formula; case; functional; Bader charge of the reacting Ru atom at the transition state [e]; Bader charge of the reacting C atom at the transition state [e]; Bader charge of the reacting H atom at the transition state [e]
Ru(0001) (clean surface); "reaction Ta(NMe2)5 → C10H29N5Ta* + H* (by C-H scission; Ta(NMe2)5 = pentakis(dimethylamido)tantalum) at a full inhibitor layer of (dimethylamino)trimethylsilane (bound by SiMe3(NMe2) → SiC5H14N* + ½ H2; 1.9 per nm²), less one molecule per cell,, A = 1.57 nm² per cell"; r2SCAN+rVV10; -0.02; 0.51; -0.20